r²SCAN with HSE06 band edges run on La₂ZnPtO₆ in P2₁/c, La vacancy (remark: further charges may be stable) finished: emission width at 300 K (electron capture at charge -2) = 0.53 eV
r²SCAN with HSE06 band edges run on orthorhombic lanthanum orthotantalate, antisite Ta on the La sublattice (remark: The perfect crystal gains by a distortion that a defect or a carrier set off in another calculation, so it is probably unstable at 0 K, and these numbers are for the undistorted form) finished: emission width at 300 K (hole capture at charge +1) = 0.63 eV
r²SCAN with HSE06 band edges run on SrLaInO₄ in Pca2₁, Mg incorporated on the La sublattice finished: emission width at 300 K (electron capture at charge 0) = 0.68 eV
r²SCAN with HSE06 band edges run on enstatite (magnesium metasilicate), Li incorporated on the Mg sublattice, site 8c at 0.14 0.12 0.51 (remark: further charges may be stable) finished: emission width at 300 K (electron capture at charge 0) = 0.88 eV
r²SCAN with HSE06 band edges run on yttrium molybdate in P4̄2₁m, Mg incorporated on the Y sublattice finished: emission width at 300 K (electron capture at charge 0) = 0.74 eV
HSE06 run on β-gallia in C2/m, Au incorporated on the Ga sublattice, site 4i at 0.34 0 0.19 finished: emission width at 300 K (electron capture at charge +1) = 0.72 eV
r²SCAN with HSE06 band edges run on Ag₂Cd₃P₁₀ in R3m, Cd vacancy (remark: further charges may be stable) finished: emission width at 300 K (hole capture at charge -2) = 0.21 eV
r²SCAN+rVV10 with HSE06 band edges run on chalcostibite copper antimony disulphide in Pnma, Te incorporated on the Sb sublattice (remark: further charges may be stable) finished: emission width at 300 K (hole capture at charge -1) = 0.27 eV